{"formula": "a Si dangling bond (backed by three O) near the interface of SiO2 on Si0.75Ge0.25(001) strained to Si", "case": "3.6 Å into the amorphous SiO2 from interface 2, total charge 0, reaction: Si-H + NH3 → Si-NH2 + H2", "xc": "r²SCAN+rVV10", "remark": "one path at one site in one model; the reactants have a lower arrangement; the products have a lower arrangement; not checked against measurements", "reaction energy (final less initial state) [eV]": -0.31}
{"formula": "threefold-coordinated Ge atom bonded to two Ge and one O, close to the GeO2/Ge(001) interface", "case": "0.9 Å into the Ge from interface 1, total charge 0, reaction: among the atoms of Ge-H + HCl, a step that breaks Ge-H and O-H and forms Ge-Cl and H-H", "xc": "r²SCAN+rVV10", "remark": "one path at one site in one model; the products have a lower arrangement; not checked against measurements", "reaction energy (final less initial state) [eV]": 0.99}